formula	symmetry	system	functional	remark	result	expt.
FeRhPdSn	No. 216	P = 15 GPa	DFT (PBEsol)	-	density of states within about 0.2 eV of the Fermi level 0.975 states/eV per atom; mean Fermi velocity 2.660 10⁵ m/s; spin polarisation near the Fermi level -51.15 %; largest spin moment on one atom 2.836 μB	-
AgNiAsCl	No. 160	-	DFT (PBE)	-	density of states within about 0.2 eV of the Fermi level 0.750 states/eV per atom; mean Fermi velocity 2.407 10⁵ m/s	-
GaAlPSb	No. 160	-2.25% biaxial strain in (0001), no Poisson relaxation	DFT (PBEsol)	doubtful	density of states within about 0.2 eV of the Fermi level 0.035 states/eV per atom	-
TaNbN2	P-6m2	+2% uniaxial strain along [0001], other dimensions held	WC	-	density of states within about 0.2 eV of the Fermi level 0.057 states/eV per atom	-
ordered Cd0.5Hg0.5O	No. 123	uniaxially strained by +1.5% along [100]	DFT (PBEsol)	-	density of states within about 0.2 eV of the Fermi level 0.168 states/eV per atom; mean Fermi velocity 3.684 10⁵ m/s; energy relative to the unstrained cell 0.750 meV/atom; uniaxial stress, positive in tension 1.244 GPa	-
MnFePt6	No. 123	-	WC	-	density of states within about 0.2 eV of the Fermi level 0.843 states/eV per atom; spin polarisation near the Fermi level 2.05 %; largest spin moment on one atom 3.753 μB	-
NiAs-type MnSb	No. 194	-1% isotropic strain within the (0001) plane	DFT (PBE)	-	density of states within about 0.2 eV of the Fermi level 0.620 states/eV per atom; spin polarisation near the Fermi level -11.01 %; largest spin moment on one atom 3.184 μB; energy relative to the unstrained cell 1.575 meV/atom; mean in-plane stress, positive in tension -1.157 GPa	unstrained MnSb (NiAs type, P63/mmc): ordered moment 3.3 μB (powder, for Mn, 293 K, magnetic form factor extrapolated to zero scattering vector, neutron diffraction)
HfZrNbN3	No. 44	+2% axial strain along [100] at fixed cross-section	DFT (PBEsol)	-	density of states within about 0.2 eV of the Fermi level 0.314 states/eV per atom; energy relative to the unstrained cell 6.657 meV/atom; uniaxial stress, positive in tension 9.686 GPa	-
ZrNiAl	P-62m	-4.5% biaxial strain in the (0001) plane	DFT-LDA	-	density of states within about 0.2 eV of the Fermi level 0.796 states/eV per atom	-
AgCu4NiSn2	No. 6	+1.6% biaxial strain in (010), no Poisson relaxation	DFT (PBEsol)	-	density of states within about 0.2 eV of the Fermi level 0.352 states/eV per atom; energy relative to the unstrained cell 5.346 meV/atom; mean in-plane stress, positive in tension 3.898 GPa	-
MnS	No. 194	-	DFT-LDA	not the ground state; doubtful: it relaxed to a cell whose proportions differ from the given one's by over 8%	density of states within about 0.2 eV of the Fermi level 0.611 states/eV per atom; mean Fermi velocity 3.408 10⁵ m/s; spin polarisation near the Fermi level -21.01 %; largest spin moment on one atom 1.772 μB	MnS (α, Fm-3m): ordered moment 5 μB (for Mn, 4.2 K)
WReS2Se2	P3m1	-	vdW-DF-C09	-	density of states within about 0.2 eV of the Fermi level 0.500 states/eV per atom	-
VMoO2	No. 164	-	DFT (PBE)	doubtful	density of states within about 0.2 eV of the Fermi level 0.582 states/eV per atom; mean Fermi velocity 5.605 10⁵ m/s	-
ZrVS4	No. 187	-0.5% isotropic strain within the (0001) plane	PBE+D3(BJ)	-	density of states within about 0.2 eV of the Fermi level 0.324 states/eV per atom; spin polarisation near the Fermi level -51.88 %; largest spin moment on one atom 0.716 μB; energy relative to the unstrained cell 0.580 meV/atom; mean in-plane stress, positive in tension -1.002 GPa	-
GeNb3C3Sn	P3m1	-	r2SCAN meta-GGA	-	density of states within about 0.2 eV of the Fermi level 0.446 states/eV per atom	-
layered LiNiO2	No. 166	-1.5% isotropic strain within the (0001) plane	DFT (PBEsol)	doubtful: the average over energy may be far from the value at the Fermi level itself, and can even change the other way	density of states within about 0.2 eV of the Fermi level 0.607 states/eV per atom	-
IrNi2Cu2Al5	No. 8	-2% isotropic strain within the (001) plane	DFT (PBE)	-	density of states within about 0.2 eV of the Fermi level 0.366 states/eV per atom; energy relative to the unstrained cell 9.906 meV/atom; mean in-plane stress, positive in tension -5.771 GPa	-
La2In	No. 194	-	DFT (PBEsol)	-	density of states within about 0.2 eV of the Fermi level 1.520 states/eV per atom	-
NiAuCo2In2	No. 156	-	DFT (PBE)	-	density of states within about 0.2 eV of the Fermi level 0.793 states/eV per atom; spin polarisation near the Fermi level -40.54 %; largest spin moment on one atom 0.946 μB	-
rammelsbergite (NiAs2)	-	uniaxially strained by +3.6% along [010]	DFT (PBE)	-	density of states within about 0.2 eV of the Fermi level 0.423 states/eV per atom	-
Ti6ZnAlC2	No. 123	-	DFT (PBEsol)	-	density of states within about 0.2 eV of the Fermi level 0.607 states/eV per atom	-
HfNbTa2Mo4	No. 123	-	r2SCAN meta-GGA	-	density of states within about 0.2 eV of the Fermi level 0.946 states/eV per atom	-
NbWS3Se	P3m1	-	r2SCAN meta-GGA	-	density of states within about 0.2 eV of the Fermi level 0.448 states/eV per atom	-
TiTaCo6	No. 123	-	DFT (PBE)	-	density of states within about 0.2 eV of the Fermi level 1.145 states/eV per atom	-
PbCdH4	P4/mmm	at 8 GPa	DFT-LDA	-	density of states within about 0.2 eV of the Fermi level 0.156 states/eV per atom	-
HfWC2	No. 123	-	PBE+SOC	-	density of states within about 0.2 eV of the Fermi level 0.358 states/eV per atom; mean Fermi velocity 7.488 10⁵ m/s	-
CoNiB	No. 69	-	DFT (PBE)	-	density of states within about 0.2 eV of the Fermi level 0.803 states/eV per atom; spin polarisation near the Fermi level -19.64 %; largest spin moment on one atom 0.631 μB	-
AuHgH3	No. 221	-	r2SCAN meta-GGA	-	density of states within about 0.2 eV of the Fermi level 0.381 states/eV per atom	-
NaMgNdHg	F-43m	+1% uniaxial strain along [001]	r2SCAN meta-GGA	not the ground state	density of states within about 0.2 eV of the Fermi level 1.843 states/eV per atom; mean Fermi velocity 1.708 10⁵ m/s; spin polarisation near the Fermi level 49.41 %; largest spin moment on one atom 3.286 μB; energy relative to the unstrained cell -0.013 meV/atom; uniaxial stress, positive in tension 0.057 GPa	-
HfMoN2	No. 187	-	DFT (PBE)	-	density of states within about 0.2 eV of the Fermi level 0.636 states/eV per atom; mean Fermi velocity 2.775 10⁵ m/s	-
Ta2Nb4C3	No. 164	-	r2SCAN meta-GGA	doubtful	density of states within about 0.2 eV of the Fermi level 0.253 states/eV per atom	-
RuCo5Ni	No. 8	+2.4% axial strain along [010] at fixed cross-section	DFT (PBE)	-	density of states within about 0.2 eV of the Fermi level 1.432 states/eV per atom; spin polarisation near the Fermi level -43.94 %; largest spin moment on one atom 1.830 μB; energy relative to the unstrained cell 7.151 meV/atom; uniaxial stress, positive in tension 7.949 GPa	-